Computed values

crystal  system  functional  remark  stable charge state q at EF = EV (4H-SiC) [e]  thermodynamically stable charge state with the Fermi level at the 4H-SiC CBM [e]
substitutional C on the Si site with added H near the SiO2/4H-SiC{0001} interface  at a depth of 5.8 Å in 4H-SiC, measured from interface 1 between its Si face (0001) and SiO2  r2SCAN meta-GGA  one site in one model; shallow levels aren't counted; the passivant doesn't stay bonded at the defect  1  -1